When scission of ScBr* into Sc* and Br* on an Al3Sc(111) surface exposing both Al and Sc is calculated with rev-vdW-DF2, the Sc-Br distance in the transition state (breaking bond) is 4.33 Å, the magnitude of the transition state's imaginary frequency (rigid slab) is 35 cm-1, the net Bader charge on the adsorbate in the transition state is 0.28 e and the zero-point correction to the forward barrier is -0.01 eV.